The Ge_N defect in GaN (charge +1, spin 1, about C3v symmetry, nucleus: Ga with 4 N at 1.94 to 1.96 Å, 3.75 Å from the atom with the most spin, mean of 3 alike) was studied in DD-PBE0 on HSE06 geometries, where its ⁶⁹Ga quadrupole coupling constant equals -4.00 MHz and its N↑ − N↓ in the atom's Voronoi cell equals -0.002 electrons.
Within PBEsol on HSE06 geometries, the v_In-Ga_Zn complex in ZnGaInO₄ (P2/m) (Ga and Zn ordered in rows, charge -1, spin 1/2, on the In site with 6 O at a mean 2.19 Å, about Cs symmetry, nucleus: Ga with 5 O at 1.85 to 2.17 Å, 4.63 Å from the atom with the most spin, mean of 2 alike) is found to have a ⁶⁹Ga quadrupole coupling constant of -15.7 MHz and a N↑ − N↓ in the atom's Voronoi cell of 0.000 electrons.